Task: estimate the r²SCAN result for a Pb_Ga center in ordered Ga0.25Al0.75P [P-43m, no. 215] (alloy with ordered site occupancies) (remark: this charge state isn't settled).
Answer: distance from the Pb atom to its nearest neighbour, P (charge 0) 2.66 Å, displacement of the Pb atom from the lattice site (charge 0) 0.02 Å, distance from the Pb atom to its nearest neighbour, P (charge -1) 2.74 Å and displacement of the Pb atom from the lattice site (charge -1) 0.03 Å